We ran rVV10 on C₁₀H₅ClF₂As₂OS [P1̄] and found that its lowest q = 0 optical phonon frequency ν_opt (minus sign if imaginary) is 20.16 cm-1. We ran DFT (PBEsol) on AlTiMg₂ [P4/mmm] and found that its lowest q = 0 optical phonon frequency ν_opt (minus sign if imaginary) is 222.6 cm-1. When ordered NaBa₀.₅Sr₀.₂₅Ca₀.₂₅Bi [C2/m] is calculated with DFT (PBEsol), the lowest q = 0 optical phonon frequency ν_opt (minus sign if imaginary) is 17.11 cm-1. We ran DFT (PBEsol) on AlPd₂Mn [I4/mmm] and found that its lowest q = 0 optical phonon frequency ν_opt (minus sign if imaginary) is 100.2 cm-1. We ran HSE06+D3 on AsCl₃ [R3̄] (P = 8 GPa) and found that its lowest q = 0 optical phonon frequency ν_opt (minus sign if imaginary) is 87.82 cm-1. When ordered Mg₀.₅Zn₀.₅Se₀.₅Te₀.₅ [R3m] is calculated with DFT (PBEsol), the lowest q = 0 optical phonon frequency ν_opt (minus sign if imaginary) is 40.16 cm-1. When In₄CoMn₃ [P4/mmm] is calculated with MACE-MPA-0 (machine-learned potential), the lowest q = 0 optical phonon frequency ν_opt (minus sign if imaginary) is 53.17 cm-1. When CBr₄ phase II (P = 6 GPa) is calculated with r2SCAN+D3(BJ), the lowest q = 0 optical phonon frequency ν_opt (minus sign if imaginary) is 26.83 cm-1. We ran EAM (force field) on W₈Ti [I4/mmm] and found that its lowest q = 0 optical phonon frequency ν_opt (minus sign if imaginary) is 109.0 cm-1. We ran SevenNet-l3i5 (machine-learned potential) on HfAl₂MgO₆ [R3] and found that its lowest q = 0 optical phonon frequency ν_opt (minus sign if imaginary) is 189.2 cm-1. When Ga₂Ba₃O₆ [R3̄c] is calculated with SevenNet-0+D3(BJ) (machine-learned potential), the lowest q = 0 optical phonon frequency ν_opt (minus sign if imaginary) is 55.03 cm-1. We ran SevenNet-l3i5 (machine-learned potential) on Rh₂Al₂WNb [Imm2] and found that its lowest q = 0 optical phonon frequency ν_opt (minus sign if imaginary) is 44.99 cm-1. We ran DFT (r2SCAN) on ZnCu₂Br₂I₂ [P1] and found that its lowest q = 0 optical phonon frequency ν_opt (minus sign if imaginary) is 49.80 cm-1, its ε∞ (isotropic average) is 4.633 and its orientationally averaged refractive index in the long-wavelength limit is 2.152. When LiZnBN2 [I-4m2] is calculated with PET-OMAD-S (machine-learned potential), the lowest q = 0 optical phonon frequency ν_opt (minus sign if imaginary) is 196.5 cm-1. We ran MACE-MPA-0 (machine-learned potential) on AlRu₃W₄ [Pmmm] and found that its lowest q = 0 optical phonon frequency ν_opt (minus sign if imaginary) is -123.2 cm-1. We ran DFT (PBEsol) on wurtzite AlSb [P6₃mc] and found that its lowest q = 0 optical phonon frequency ν_opt (minus sign if imaginary) is 44.18 cm-1. When CrIr2Rh [P4/mmm] is calculated with PET-OMat-S (machine-learned potential), the lowest q = 0 optical phonon frequency ν_opt (minus sign if imaginary) is 113.7 cm-1. When AlCuTi₄ [P4/mmm] is calculated with EAM (force field), the lowest q = 0 optical phonon frequency ν_opt (minus sign if imaginary) is 98.36 cm-1. When AuYSrS₃ [Cmcm] is calculated with MACE-MPA-0+D3(BJ) (machine-learned potential), the lowest q = 0 optical phonon frequency ν_opt (minus sign if imaginary) is 28.84 cm-1. We ran DFT (PBEsol) on CsRbH2 [P4/mmm] (-2.4% biaxial strain in the (110) plane) and found that its lowest q = 0 optical phonon frequency ν_opt (minus sign if imaginary) is 24.96 cm-1, its ε∞ (isotropic average) is 3.789 and its orientationally averaged refractive index in the long-wavelength limit is 1.946. When V₂TaC₂ [Immm] is calculated with DFT (PBEsol), the lowest q = 0 optical phonon frequency ν_opt (minus sign if imaginary) is 152.4 cm-1. When Nb2HfO6 [C2/c] is calculated with MACE-MPA-0 (machine-learned potential), the lowest q = 0 optical phonon frequency ν_opt (minus sign if imaginary) is 62.14 cm-1. When Y₄Na₄Ba [I4/mmm] is calculated with PET-OMat-S (machine-learned potential), the lowest q = 0 optical phonon frequency ν_opt (minus sign if imaginary) is -40.63 cm-1. When Co₂FeNb₂ [Immm] is calculated with SevenNet-l3i5 (machine-learned potential), the lowest q = 0 optical phonon frequency ν_opt (minus sign if imaginary) is 79.66 cm-1. We ran DFT (PBEsol) on BeSiP₂ [Amm2] and found that its lowest q = 0 optical phonon frequency ν_opt (minus sign if imaginary) is 121.8 cm-1. When AlZn₂Au₈ [C2/m] is calculated with DFT (r2SCAN), the lowest q = 0 optical phonon frequency ν_opt (minus sign if imaginary) is 22.06 cm-1. When PbCd₃Se₄ [Pm3̄m] is calculated with DFT (PBEsol), the lowest q = 0 optical phonon frequency ν_opt (minus sign if imaginary) is 37.16 cm-1. We ran DFT (r2SCAN) on a sheet of Sn2ZrS6 and found that its lowest q = 0 optical phonon frequency ν_opt (minus sign if imaginary) is 32.16 cm-1. When ScLaO [P4/nmm] is calculated with DFT (PBEsol), the lowest q = 0 optical phonon frequency ν_opt (minus sign if imaginary) is 48.38 cm-1. We ran DFT (PBEsol) on HfBa₂O₄ [I4/mmm] (+1% biaxial strain in (110), no Poisson relaxation) and found that its lowest q = 0 optical phonon frequency ν_opt (minus sign if imaginary) is 74.54 cm-1, its ε∞ (isotropic average) is 4.425 and its orientationally averaged refractive index in the long-wavelength limit is 2.104. We ran MACE-MPA-0 (machine-learned potential) on Ba3SnO5 [P-43m] and found that its lowest q = 0 optical phonon frequency ν_opt (minus sign if imaginary) is 50.25 cm-1. We ran PET-OMat-S (machine-learned potential) on ZrZnInAl [Pmmm] and found that its lowest q = 0 optical phonon frequency ν_opt (minus sign if imaginary) is 113.4 cm-1.